First-principles data

Pt4C (space group Pm-3m) by GGA-PBE => density of states at the Fermi level 1.047 states/eV per atom
BaVO₂S (space group Pmm2), AFM, alternating (010) planes by r2SCAN+rVV10 => density of states within about 0.4 eV of the Fermi level 0.352 states/eV per atom, largest spin moment on one atom 0.864 μB
gallium aluminum nitride (GaAl₂N₃) (space group P3m1) by revPBE (remark: doubtful: it includes the strain energy of another functional's geometry) => formation energy -0.94 eV per atom
ruthenium nickel germanide (RuNiGe₂) (space group P2₁) by SevenNet-0 (machine-learned potential) => formation energy -0.33 eV per atom
dolomite CaMgC2O6 (space group R-3), -1.2% biaxial strain in the (0001) plane by GGA-PBEsol => energy relative to the unstrained cell 2.210 meV/atom, mean in-plane stress, positive in tension -2.549 GPa
ordered Hg₀.₅Zn₀.₅S₀.₅Te₀.₅ (space group R3m) by PET-OMat-S (machine-learned potential) => bulk modulus 42 GPa
K2NiF4-type Sr₂VO₄, biaxial ε∥ = +0.75%, (110) plane by vdW-DF-cx => magnetic moment 0.12 μB per atom
zirconium titanium nitride (Zr₃Ti₄N₇) (space group R3m), +1.5% uniaxial deformation along [0001] by MACE-MPA-0 (machine-learned potential) => volume 10.8 Å³ per atom
ordered Sn₀.₇₅Si₀.₂₅O₂ (space group Immm) by GGA-PBE (remark: without LO-TO splitting) => highest zone-center phonon 771 cm⁻¹
La₂O₂Se (space group P3̄m1), +1% biaxial strain in (101̄0), no Poisson relaxation by r²SCAN => hole mass (harmonic mean over directions) 1.005 m_e, energy relative to the unstrained cell 2.634 meV/atom, mean in-plane stress, positive in tension 2.155 GPa
InGaBi2 (space group R3m), on the lattice of InGaSb2 by optB86b-vdW => density of states within about 0.2 eV of the Fermi level 0.084 states/eV per atom
Ge2SSe3 (space group C2) by SevenNet-0 (machine-learned potential) => bulk modulus 15 GPa
CdPbSSe (space group R3m), +2% biaxial strain in the (10-10) plane by GGA-PBEsol => volume 24.3 Å³ per atom
Au-Ag-In compound AuAgIn₃ (space group C2) by GGA-PBE (remark: doubtful) => density of states within about 0.2 eV of the Fermi level 0.387 states/eV per atom
HfWO5 (space group I4mm), on the lattice of TiWO5 by GGA-PBE => mean distance to the nearest neighbour 1.829 Å, mean distance from the Hf site to its 5 nearest neighbours 1.943 Å
Al₂NP (space group P3m1) by PBE+D3 (remark: doubtful: it includes the strain energy of another functional's geometry) => formation energy -0.52 eV per atom
ordered HfNiGe₀.₅Si₀.₅ (space group Pmn2₁) by MACE-MPA-0 (machine-learned potential) => lowest optical phonon at the zone centre (negative if imaginary) 76.92 cm⁻¹
Ti-Nb-Ga compound Ti₃Nb₃Ga₂ (space group Pmm2) by GGA-PBE => density of states within about 0.2 eV of the Fermi level 1.297 states/eV per atom
MoSeTe (space group P6̄m2), biaxial ε∥ = -2.25%, (0001) plane by PBE+D3(BJ) => calculated smallest direct gap 0.838 eV
Ag-Cu compound Ag₂Cu₃ (space group R3̄m), [11̄00], [0001] shear strain component = +1.12% by TPSS => density of states within about 0.2 eV of the Fermi level 0.285 states/eV per atom
Si2GeO6 (space group C2), +3% biaxial strain in the (001) plane by rigid-ion Morse (force field) => energy relative to the unstrained cell 5.369 meV/atom, mean in-plane stress, positive in tension 2.018 GPa
rubidium palladium sulfide (Rb₂Pd₃S₄) (space group Fmmm) by HSEsol => calculated band gap 2.20 eV
copper iron bromide (CuFeBr₄) (space group Cmmm) by GGA-PBEsol => density of states within about 0.2 eV of the Fermi level 0.735 states/eV per atom, spin polarisation near the Fermi level -18.34 %
lithium mercury chromium fluoride (Li₂HgCrF₇) (space group Ima2) by PBE+U => volume 12.8 Å³ per atom